Relaxed structures from a DFT study of C substituting for Si at the coincidence interface of C54 TiSi2(001) with Ta-terminated WC-type TaN(0001)

They can include metastable forms and reference structures, such as a clean host or a free molecule. Learned potentials proposed many of the starting structures, and made any amorphous part.

A slab (N57Si84Ta76Ti42), relaxed in r2SCAN with the first 59 atoms held:
259
Lattice="11.873 4.1324 0 2.3153 12.3972 0 0 0 34.83" pbc="T T F"
N 11.844 4.145 13.745
N 8.96 4.377 13.738
N 6.085 4.59 13.733
N 10.556 6.762 13.746
N 7.686 6.989 13.722
N 4.837 7.207 13.717
N 1.982 7.398 13.747
N 12.201 9.172 13.735
N 6.466 9.595 13.705
N 3.54 9.807 13.711
N 9.671 14.342 13.713
N 4.454 2.196 13.775
N 1.575 2.393 13.783
N 3.201 4.788 13.755
N 9.325 9.377 13.777
N 10.945 11.767 13.788
N 8.063 11.978 13.762
N 5.159 12.203 13.761
N 12.563 14.166 13.763
Ta 7.452 3.585 15.12
Ta 4.952 8.907 15.101
Ta 4.6 3.892 15.247
Ta 1.677 4.059 15.21
Ta 11.893 5.793 15.221
Ta 8.993 6.063 15.205
Ta 6.201 6.26 15.228
Ta 3.402 6.442 15.21
Ta 10.73 8.451 15.205
Ta 7.803 8.623 15.22
Ta 2.095 9.028 15.248
Ta 12.369 10.837 15.216
Ta 6.556 11.261 15.179
Ta 3.634 11.432 15.209
Ta 11.091 13.462 15.218
Ta 8.157 13.649 15.183
Ta 2.965 1.464 15.34
Ta 9.436 11.041 15.331
Ta 12.641 15.888 15.252
Si 10.111 5.504 17.448
Si 2.297 7.098 17.423
Si 11.968 9.564 17.449
Si 7.32 9.838 17.435
Si 5.025 10.939 17.399
Si 9.688 13.972 17.405
Si 5.088 2.686 17.46
Si 5.08 5.472 17.479
Si 7.348 7.04 17.46
Si 12.4 7.008 17.458
Ti 7.539 4.386 17.619
Ti 4.884 8.118 17.614
Si 2.646 9.87 17.597
Si 12.076 15.005 17.581
Ti 2.792 4.176 17.679
Ti 9.619 8.371 17.657
Ti 11.904 12.332 17.666
Ti 2.766 12.532 17.655
Ti 7.364 12.45 17.655
Si 2.771 1.491 17.88
Si 9.625 11.016 17.877
Ta 2.973 1.469 6.51
Ta 7.47 3.642 6.503
Ta 4.588 3.86 6.507
Ta 1.707 4.078 6.51
Ta 11.966 5.819 6.509
Ta 9.086 6.036 6.504
Ta 6.204 6.253 6.501
Ta 3.323 6.47 6.504
Ta 10.701 8.429 6.508
Ta 7.821 8.647 6.503
Ta 4.939 8.864 6.5
Ta 2.058 9.081 6.504
Ta 12.316 10.82 6.508
Ta 9.436 11.039 6.509
Ta 6.555 11.258 6.506
Ta 3.674 11.475 6.506
Ta 11.05 13.43 6.507
Ta 8.169 13.648 6.508
Ta 12.666 15.823 6.506
N 4.471 2.192 7.983
N 1.591 2.411 7.985
N 11.849 4.152 7.981
N 8.969 4.368 7.977
N 6.086 4.585 7.976
N 3.206 4.802 7.981
N 10.585 6.762 7.981
N 7.704 6.979 7.975
N 4.822 7.195 7.974
N 1.941 7.413 7.979
N 12.2 9.153 7.983
N 9.32 9.373 7.981
N 6.439 9.59 7.975
N 3.556 9.807 7.976
N 10.934 11.763 7.983
N 8.055 11.981 7.982
N 5.172 12.2 7.981
N 12.549 14.155 7.979
N 9.668 14.371 7.98
Ta 2.971 1.469 9.411
Ta 7.468 3.642 9.397
Ta 4.586 3.859 9.404
Ta 1.706 4.077 9.408
Ta 11.964 5.819 9.407
Ta 9.084 6.036 9.399
Ta 6.204 6.253 9.395
Ta 3.322 6.469 9.399
Ta 10.7 8.429 9.405
Ta 7.821 8.647 9.398
Ta 4.939 8.864 9.392
Ta 2.058 9.08 9.4
Ta 12.316 10.82 9.406
Ta 9.436 11.039 9.409
Ta 6.554 11.258 9.401
Ta 3.672 11.475 9.402
Ta 11.05 13.429 9.404
Ta 8.168 13.647 9.405
Ta 12.665 15.823 9.402
N 4.823 7.195 10.845
N 6.442 9.592 10.847
N 3.555 9.808 10.849
N 4.466 2.191 10.867
N 1.59 2.409 10.869
N 11.846 4.152 10.86
N 8.968 4.368 10.852
N 6.084 4.584 10.852
N 3.205 4.799 10.859
N 10.582 6.762 10.859
N 7.703 6.98 10.851
N 1.944 7.412 10.858
N 12.2 9.154 10.862
N 9.322 9.376 10.861
N 10.935 11.761 10.865
N 8.057 11.98 10.861
N 5.171 12.204 10.863
N 12.551 14.155 10.859
N 9.668 14.368 10.855
Ta 2.965 1.468 12.335
Ta 7.467 3.639 12.291
Ta 4.583 3.855 12.313
Ta 1.704 4.075 12.317
Ta 11.957 5.819 12.316
Ta 9.082 6.037 12.303
Ta 6.2 6.252 12.294
Ta 3.327 6.464 12.304
Ta 10.699 8.433 12.312
Ta 7.825 8.654 12.299
Ta 4.942 8.866 12.281
Ta 2.059 9.081 12.308
Ta 12.321 10.821 12.314
Ta 9.443 11.039 12.332
Ta 6.557 11.261 12.303
Ta 3.67 11.477 12.304
Ta 11.054 13.424 12.311
Ta 8.168 13.643 12.307
Ta 12.662 15.821 12.311
Ti 3.792 6.255 19.615
Ti 8.613 6.254 19.621
Si 8.686 3.509 19.711
Si 6.183 4.844 19.677
Si 10.97 4.834 19.723
Si 1.405 4.88 19.692
Si 10.996 7.622 19.677
Si 6.23 7.662 19.692
Si 3.727 9 19.706
Ti 6.154 10.379 19.701
Si 13.295 11.809 19.729
Ti 8.565 14.517 19.699
Ti 1.459 2.149 19.803
Si 3.918 3.48 19.78
Si 8.491 9.028 19.775
Ti 10.948 10.356 19.795
Si 3.852 11.785 19.798
Si 8.531 11.789 19.826
Si 6.192 13.108 19.834
Si 10.866 13.125 19.808
Ti 13.299 14.518 19.784
Si 6.293 3.527 21.832
Si 3.771 4.893 21.831
Si 8.547 4.872 21.835
Ti 6.207 6.241 21.818
Si 3.826 7.641 21.819
Si 8.602 7.632 21.847
Si 1.437 0.733 21.901
Ti 3.851 2.128 21.92
Si 1.495 3.554 21.901
Ti 10.959 6.25 21.861
Ti 1.436 6.253 21.866
Si 6.132 8.974 21.86
Si 10.903 8.95 21.886
Ti 3.792 10.374 21.889
Ti 8.548 10.379 21.914
Si 6.199 11.742 21.906
Si 10.962 11.773 21.893
Si 8.541 13.148 21.888
Si 13.277 13.12 21.907
Ti 10.927 14.54 21.899
Si 13.317 15.912 21.899
Ti 5.01 4.135 23.906
Si 4.983 6.982 23.893
Si 0.292 1.452 24.027
Si 2.592 2.816 24.026
Si 7.35 2.797 24.035
Ti 9.75 4.194 24.009
Si 2.675 5.589 24.047
Si 7.377 5.563 24.029
Si 9.704 6.907 23.974
Ti 2.639 8.303 24.044
Ti 7.367 8.312 24.024
Ti 12.133 8.322 24.026
Si 5.03 9.738 23.996
Si 9.799 9.69 23.988
Si 2.577 11.086 24.035
Si 7.34 11.065 24.042
Si 12.112 11.058 24.005
Ti 9.755 12.448 24.005
Ti 4.976 12.474 24.004
Si 7.395 13.774 23.992
Si 12.151 13.852 24.008
Si 4.96 5.571 25.836
Si 2.605 1.485 26.14
Si 4.982 2.682 26.059
Si 9.639 5.58 26.14
Ti 9.678 8.297 26.105
Ti 5.031 8.366 26.101
Si 9.808 11.026 26.112
Si 4.976 11.099 26.115
Ti 12.209 12.47 26.14
Ti 0.23 0.079 26.221
Ti 2.655 4.177 26.222
Si 7.207 6.891 26.184
Si 12.046 6.978 26.159
Si 2.704 9.719 26.176
Si 7.442 9.732 26.183
Si 12.258 9.748 26.15
Ti 7.377 12.461 26.191
Si 9.821 13.803 26.155
Si 12.056 15.209 26.153
Ti 7.256 4.169 26.263
Si 2.683 6.872 26.335
Si 4.595 3.832 28.077
Ti 5.104 6.37 28.058
Ti 6.354 10.774 28.247
Si 8.835 11.656 28.241
Si 4.008 11.77 28.234
Ti 1.24 2.018 28.279
Si 8.684 3.409 28.324
Si 1.136 4.657 28.284
Si 10.662 5.011 28.289
Ti 8.406 6.323 28.291
Si 10.793 7.645 28.306
Si 3.985 9.17 28.321
Ti 11.02 10.367 28.287
Si 10.959 13.102 28.31
Si 5.963 13.487 28.265
Ti 8.537 14.307 28.289
Ti 13.378 14.589 28.265
Si 8.691 9.063 28.358
Si 13.108 11.986 28.511
Si 6.367 8.347 28.657
Si 6.681 4.443 29.006

A slab (CN57Si83Ta76Ti42), relaxed in r2SCAN with the first 59 atoms held:
259
Lattice="11.873 4.1324 0 2.3153 12.3972 0 0 0 34.83" pbc="T T F"
N 11.844 4.145 13.745
N 8.96 4.377 13.738
N 6.085 4.59 13.733
N 10.556 6.762 13.746
N 7.686 6.989 13.722
N 4.837 7.207 13.717
N 1.982 7.398 13.747
N 12.201 9.172 13.735
N 6.466 9.595 13.705
N 3.54 9.807 13.711
N 9.671 14.342 13.713
N 4.454 2.196 13.775
N 1.575 2.393 13.783
N 3.201 4.788 13.755
N 9.325 9.377 13.777
N 10.945 11.767 13.788
N 8.063 11.978 13.762
N 5.159 12.203 13.761
N 12.563 14.166 13.763
Ta 7.452 3.585 15.12
Ta 4.952 8.907 15.101
Ta 4.6 3.892 15.247
Ta 1.677 4.059 15.21
Ta 11.893 5.793 15.221
Ta 8.993 6.063 15.205
Ta 6.201 6.26 15.228
Ta 3.402 6.442 15.21
Ta 10.73 8.451 15.205
Ta 7.803 8.623 15.22
Ta 2.095 9.028 15.248
Ta 12.369 10.837 15.216
Ta 6.556 11.261 15.179
Ta 3.634 11.432 15.209
Ta 11.091 13.462 15.218
Ta 8.157 13.649 15.183
Ta 2.965 1.464 15.34
Ta 9.436 11.041 15.331
Ta 12.641 15.888 15.252
Si 10.111 5.504 17.448
Si 2.297 7.098 17.423
Si 11.968 9.564 17.449
Si 7.32 9.838 17.435
Si 5.025 10.939 17.399
Si 9.688 13.972 17.405
Si 5.088 2.686 17.46
Si 5.08 5.472 17.479
Si 7.348 7.04 17.46
Si 12.4 7.008 17.458
Ti 7.539 4.386 17.619
Ti 4.884 8.118 17.614
Si 2.646 9.87 17.597
Si 12.076 15.005 17.581
Ti 2.792 4.176 17.679
Ti 9.619 8.371 17.657
Ti 11.904 12.332 17.666
Ti 2.766 12.532 17.655
Ti 7.364 12.45 17.655
Si 2.771 1.491 17.88
Si 9.625 11.016 17.877
Ta 2.973 1.469 6.51
Ta 7.47 3.642 6.503
Ta 4.588 3.86 6.507
Ta 1.707 4.078 6.51
Ta 11.966 5.819 6.509
Ta 9.086 6.036 6.504
Ta 6.204 6.253 6.501
Ta 3.323 6.47 6.504
Ta 10.701 8.429 6.508
Ta 7.821 8.647 6.503
Ta 4.939 8.864 6.5
Ta 2.058 9.081 6.504
Ta 12.316 10.82 6.508
Ta 9.436 11.039 6.509
Ta 6.555 11.258 6.506
Ta 3.674 11.475 6.505
Ta 11.05 13.43 6.507
Ta 8.169 13.648 6.508
Ta 12.666 15.823 6.506
N 4.471 2.192 7.983
N 1.591 2.411 7.985
N 11.849 4.152 7.981
N 8.969 4.368 7.977
N 6.086 4.585 7.976
N 3.206 4.802 7.981
N 10.585 6.762 7.981
N 7.704 6.979 7.975
N 4.822 7.195 7.974
N 1.941 7.413 7.979
N 12.2 9.153 7.983
N 9.32 9.373 7.981
N 6.439 9.59 7.975
N 3.556 9.807 7.976
N 10.934 11.763 7.983
N 8.055 11.981 7.982
N 5.172 12.2 7.981
N 12.549 14.155 7.979
N 9.668 14.371 7.98
Ta 2.971 1.469 9.411
Ta 7.468 3.642 9.397
Ta 4.586 3.859 9.404
Ta 1.707 4.077 9.408
Ta 11.964 5.819 9.407
Ta 9.084 6.036 9.399
Ta 6.204 6.253 9.395
Ta 3.322 6.469 9.399
Ta 10.7 8.429 9.405
Ta 7.821 8.647 9.398
Ta 4.939 8.864 9.392
Ta 2.058 9.08 9.4
Ta 12.316 10.82 9.406
Ta 9.436 11.039 9.409
Ta 6.554 11.258 9.401
Ta 3.672 11.475 9.401
Ta 11.05 13.429 9.404
Ta 8.168 13.647 9.404
Ta 12.665 15.823 9.402
N 4.823 7.195 10.845
N 6.442 9.592 10.847
N 3.555 9.808 10.849
N 4.466 2.191 10.867
N 1.59 2.409 10.869
N 11.846 4.152 10.86
N 8.968 4.368 10.852
N 6.084 4.584 10.852
N 3.205 4.799 10.859
N 10.582 6.762 10.859
N 7.703 6.98 10.851
N 1.944 7.412 10.858
N 12.2 9.154 10.862
N 9.322 9.376 10.861
N 10.935 11.761 10.864
N 8.057 11.98 10.861
N 5.171 12.204 10.863
N 12.551 14.155 10.859
N 9.668 14.368 10.854
Ta 2.965 1.468 12.334
Ta 7.467 3.639 12.291
Ta 4.583 3.856 12.313
Ta 1.704 4.075 12.317
Ta 11.957 5.819 12.316
Ta 9.082 6.037 12.303
Ta 6.2 6.252 12.294
Ta 3.327 6.464 12.304
Ta 10.699 8.433 12.312
Ta 7.825 8.654 12.299
Ta 4.942 8.866 12.281
Ta 2.059 9.081 12.308
Ta 12.321 10.821 12.314
Ta 9.443 11.039 12.332
Ta 6.557 11.261 12.303
Ta 3.67 11.477 12.304
Ta 11.054 13.424 12.311
Ta 8.168 13.643 12.307
Ta 12.662 15.821 12.311
Ti 3.793 6.249 19.606
Ti 8.613 6.253 19.618
Si 8.685 3.508 19.711
Si 6.183 4.843 19.686
Si 10.966 4.839 19.718
Si 1.406 4.875 19.688
Si 10.997 7.624 19.68
Si 6.231 7.657 19.691
Si 3.729 8.997 19.699
Ti 6.158 10.38 19.703
Si 13.295 11.811 19.714
Ti 8.561 14.52 19.715
Ti 1.457 2.141 19.806
Si 3.914 3.466 19.772
Si 8.494 9.03 19.774
Ti 10.947 10.36 19.801
Si 3.855 11.78 19.798
Si 8.535 11.797 19.834
Si 6.188 13.1 19.836
Si 10.86 13.129 19.808
Ti 13.3 14.524 19.77
Si 3.803 4.875 21.812
Si 8.551 4.874 21.833
Ti 6.205 6.245 21.838
Ti 1.42 6.263 21.842
Si 3.85 7.619 21.796
Si 8.611 7.625 21.833
Si 1.456 0.718 21.913
Ti 3.858 2.124 21.917
Si 1.494 3.547 21.897
Si 6.275 3.527 21.868
Ti 10.977 6.246 21.863
Si 6.135 8.971 21.854
Si 10.899 8.957 21.895
Ti 3.793 10.357 21.876
Ti 8.54 10.379 21.918
Si 6.199 11.746 21.922
Si 10.943 11.783 21.904
Si 13.248 13.134 21.863
Si 8.506 13.152 21.922
Ti 10.914 14.543 21.903
Si 13.316 15.912 21.881
Si 2.666 5.557 23.904
Ti 2.639 8.328 23.92
Si 0.3 1.427 24.033
Si 2.604 2.792 23.994
Si 7.356 2.804 24.036
Ti 4.998 4.192 23.981
Ti 9.771 4.17 23.996
Si 7.421 5.556 24.001
Si 9.726 6.916 23.968
Si 4.979 6.957 23.958
Ti 7.39 8.316 23.981
Ti 12.134 8.318 24.033
Si 5.057 9.703 23.994
Si 9.795 9.712 24.002
Si 2.558 11.074 23.986
Si 12.092 11.057 24.025
Ti 9.738 12.452 24.029
Si 12.147 13.81 24.011
Si 7.332 11.061 24.058
Ti 4.969 12.428 24.053
Si 7.384 13.84 24.054
Si 2.532 6.923 25.981
Si 2.661 1.491 26.14
Ti 2.624 4.222 26.086
Si 4.989 5.626 26.086
Si 9.777 5.568 26.107
Si 7.309 6.952 26.122
Ti 9.764 8.3 26.107
Si 2.686 9.662 26.08
Si 12.123 15.16 26.119
Si 4.947 2.84 26.16
Si 12.098 6.929 26.173
Ti 4.966 8.323 26.153
Si 7.421 9.672 26.158
Si 12.183 9.714 26.197
Si 4.962 11.008 26.205
Si 9.764 11.036 26.153
Ti 2.617 12.42 26.219
Ti 12.177 12.427 26.232
Ti 7.371 12.454 26.249
Si 9.746 13.818 26.155
Ti 7.37 4.187 26.25
C 2.269 8.172 27.477
Ti 3.682 6.448 28.143
Ti 6.215 2.192 28.215
Si 5.899 5.028 28.243
Ti 8.487 6.169 28.206
Ti 13.407 14.455 28.214
Ti 1.42 2.126 28.285
Si 8.869 3.412 28.28
Si 3.776 3.605 28.32
Si 10.823 5.032 28.252
Si 6.255 7.633 28.256
Si 10.917 7.629 28.304
Si 8.546 8.881 28.267
Ti 10.942 10.29 28.32
Ti 6.289 10.416 28.287
Si 3.973 11.611 28.342
Si 8.743 11.655 28.285
Si 5.945 13.219 28.257
Si 10.821 13.241 28.301
Si 1.564 4.784 28.358
Si 12.865 11.964 28.85

A slab (CN57Si83Ta76Ti42), relaxed in r2SCAN with the first 59 atoms held:
259
Lattice="11.873 4.1324 0 2.3153 12.3972 0 0 0 34.83" pbc="T T F"
N 11.844 4.145 13.745
N 8.96 4.377 13.738
N 6.085 4.59 13.733
N 10.556 6.762 13.746
N 7.686 6.989 13.722
N 4.837 7.207 13.717
N 1.982 7.398 13.747
N 12.201 9.172 13.735
N 6.466 9.595 13.705
N 3.54 9.807 13.711
N 9.671 14.342 13.713
N 4.454 2.196 13.775
N 1.575 2.393 13.783
N 3.201 4.788 13.755
N 9.325 9.377 13.777
N 10.945 11.767 13.788
N 8.063 11.978 13.762
N 5.159 12.203 13.761
N 12.563 14.166 13.763
Ta 7.452 3.585 15.12
Ta 4.952 8.907 15.101
Ta 4.6 3.892 15.247
Ta 1.677 4.059 15.21
Ta 11.893 5.793 15.221
Ta 8.993 6.063 15.205
Ta 6.201 6.26 15.228
Ta 3.402 6.442 15.21
Ta 10.73 8.451 15.205
Ta 7.803 8.623 15.22
Ta 2.095 9.028 15.248
Ta 12.369 10.837 15.216
Ta 6.556 11.261 15.179
Ta 3.634 11.432 15.209
Ta 11.091 13.462 15.218
Ta 8.157 13.649 15.183
Ta 2.965 1.464 15.34
Ta 9.436 11.041 15.331
Ta 12.641 15.888 15.252
Si 10.111 5.504 17.448
Si 2.297 7.098 17.423
Si 11.968 9.564 17.449
Si 7.32 9.838 17.435
Si 5.025 10.939 17.399
Si 9.688 13.972 17.405
Si 5.088 2.686 17.46
Si 5.08 5.472 17.479
Si 7.348 7.04 17.46
Si 12.4 7.008 17.458
Ti 7.539 4.386 17.619
Ti 4.884 8.118 17.614
Si 2.646 9.87 17.597
Si 12.076 15.005 17.581
Ti 2.792 4.176 17.679
Ti 9.619 8.371 17.657
Ti 11.904 12.332 17.666
Ti 2.766 12.532 17.655
Ti 7.364 12.45 17.655
Si 2.771 1.491 17.88
Si 9.625 11.016 17.877
Ta 2.973 1.469 6.51
Ta 7.47 3.642 6.503
Ta 4.588 3.86 6.507
Ta 1.707 4.078 6.51
Ta 11.966 5.819 6.509
Ta 9.086 6.036 6.504
Ta 6.204 6.253 6.501
Ta 3.323 6.47 6.504
Ta 10.701 8.429 6.508
Ta 7.821 8.647 6.503
Ta 4.939 8.864 6.5
Ta 2.058 9.081 6.504
Ta 12.316 10.82 6.508
Ta 9.436 11.039 6.509
Ta 6.555 11.258 6.506
Ta 3.674 11.475 6.506
Ta 11.05 13.43 6.507
Ta 8.169 13.648 6.508
Ta 12.666 15.823 6.506
N 4.471 2.192 7.983
N 1.591 2.411 7.985
N 11.849 4.152 7.981
N 8.969 4.368 7.977
N 6.086 4.585 7.976
N 3.206 4.802 7.981
N 10.585 6.762 7.981
N 7.704 6.979 7.975
N 4.822 7.195 7.974
N 1.941 7.413 7.979
N 12.2 9.153 7.983
N 9.32 9.373 7.981
N 6.439 9.59 7.975
N 3.556 9.807 7.976
N 10.934 11.763 7.983
N 8.055 11.981 7.982
N 5.172 12.2 7.981
N 12.549 14.155 7.98
N 9.668 14.371 7.98
Ta 2.971 1.469 9.411
Ta 7.468 3.642 9.397
Ta 4.586 3.859 9.404
Ta 1.706 4.077 9.408
Ta 11.964 5.819 9.407
Ta 9.084 6.036 9.399
Ta 6.204 6.253 9.395
Ta 3.322 6.469 9.399
Ta 10.7 8.429 9.405
Ta 7.821 8.647 9.398
Ta 4.939 8.864 9.392
Ta 2.058 9.08 9.4
Ta 12.316 10.82 9.406
Ta 9.436 11.039 9.409
Ta 6.554 11.258 9.401
Ta 3.672 11.475 9.402
Ta 11.05 13.429 9.404
Ta 8.168 13.647 9.404
Ta 12.665 15.823 9.402
N 4.823 7.195 10.845
N 6.442 9.592 10.847
N 3.555 9.808 10.849
N 4.466 2.191 10.867
N 1.59 2.409 10.869
N 11.846 4.152 10.86
N 8.968 4.368 10.852
N 6.084 4.584 10.852
N 3.205 4.799 10.859
N 10.582 6.762 10.859
N 7.703 6.98 10.851
N 1.944 7.413 10.858
N 12.2 9.154 10.862
N 9.322 9.376 10.861
N 10.935 11.761 10.864
N 8.057 11.98 10.861
N 5.171 12.204 10.863
N 12.551 14.155 10.859
N 9.668 14.368 10.854
Ta 2.965 1.468 12.334
Ta 7.467 3.639 12.291
Ta 4.583 3.856 12.313
Ta 1.704 4.075 12.317
Ta 11.957 5.819 12.316
Ta 9.082 6.037 12.303
Ta 6.201 6.252 12.294
Ta 3.327 6.464 12.304
Ta 10.699 8.433 12.312
Ta 7.825 8.654 12.299
Ta 4.942 8.866 12.281
Ta 2.059 9.081 12.308
Ta 12.321 10.821 12.314
Ta 9.443 11.039 12.332
Ta 6.557 11.261 12.303
Ta 3.67 11.477 12.304
Ta 11.054 13.424 12.312
Ta 8.168 13.643 12.307
Ta 12.662 15.821 12.311
Ti 3.795 6.248 19.613
Ti 8.617 6.259 19.62
Si 8.684 3.508 19.708
Si 6.185 4.848 19.691
Si 10.975 4.843 19.712
Si 1.403 4.885 19.702
Si 11 7.634 19.682
Si 6.238 7.654 19.696
Si 3.722 8.984 19.696
Ti 6.157 10.373 19.695
Si 13.294 11.797 19.728
Ti 8.567 14.518 19.71
Ti 1.459 2.156 19.8
Si 3.923 3.476 19.779
Si 8.49 9.028 19.781
Ti 10.942 10.356 19.809
Si 3.858 11.784 19.781
Si 8.535 11.791 19.834
Si 6.196 13.107 19.832
Si 10.863 13.115 19.816
Ti 13.298 14.516 19.767
Si 3.798 4.876 21.833
Si 8.557 4.881 21.833
Ti 10.966 6.257 21.85
Si 3.866 7.619 21.814
Si 1.441 0.734 21.878
Ti 3.853 2.134 21.918
Si 6.284 3.524 21.858
Si 1.481 3.56 21.899
Ti 6.203 6.242 21.856
Ti 1.432 6.253 21.89
Si 8.604 7.633 21.852
Si 6.135 8.963 21.856
Si 10.894 8.956 21.922
Ti 3.809 10.353 21.853
Ti 8.545 10.377 21.93
Si 6.218 11.736 21.892
Si 10.951 11.777 21.919
Si 8.518 13.149 21.913
Si 13.264 13.129 21.874
Ti 10.931 14.539 21.899
Si 13.309 15.92 21.855
Ti 2.619 8.266 23.94
Si 2.584 11.09 23.913
Si 0.316 1.48 23.995
Si 2.599 2.844 24.025
Si 7.383 2.805 24.018
Ti 5.034 4.188 23.981
Ti 9.794 4.175 23.985
Si 2.66 5.504 23.994
Si 7.441 5.572 23.993
Si 4.97 6.937 24.005
Si 9.739 6.928 23.991
Ti 7.375 8.346 24.019
Si 5.013 9.666 23.996
Si 9.781 9.725 24.036
Ti 4.986 12.444 23.951
Ti 9.73 12.457 24.038
Si 7.39 13.845 24.019
Si 12.146 13.798 24.033
Ti 12.123 8.29 24.078
Si 12.098 11.044 24.067
Si 7.313 11.057 24.062
Si 2.598 9.707 25.922
Si 2.772 1.514 25.994
Si 2.67 6.846 26.04
Si 4.931 11.092 26.049
Si 5.05 2.811 26.149
Si 5.08 5.557 26.093
Si 9.851 5.572 26.095
Si 7.355 6.961 26.121
Ti 9.711 8.31 26.14
Ti 2.675 12.462 26.069
Si 9.848 13.851 26.149
Ti 7.506 4.184 26.194
Ti 4.906 8.319 26.25
Si 11.988 9.681 26.16
Si 9.628 11.105 26.188
Ti 7.317 12.494 26.195
Si 12.213 15.162 26.17
Ti 2.656 4.211 26.272
Si 7.317 9.716 26.308
Ti 12.159 12.405 26.258
Si 12.193 6.937 26.438
C 4.043 11.726 27.637
Si 1.395 5.993 28.101
Si 2.459 8.266 28.055
Ti 2.245 10.775 28.12
Ti 1.766 1.273 28.214
Si 6.107 4.921 28.2
Ti 3.946 6.228 28.249
Ti 8.577 6.157 28.181
Ti 6.428 2.286 28.267
Si 4.048 3.359 28.275
Si 9.058 3.405 28.304
Si 10.939 5.098 28.303
Si 6.337 7.506 28.297
Ti 10.744 10.348 28.342
Ti 5.838 10.797 28.28
Si 10.755 13.109 28.286
Si 10.77 7.731 28.445
Si 8.544 8.868 28.365
Si 8.522 11.875 28.377
Si 6.645 13.278 28.835
Si 4.491 8.713 29.152
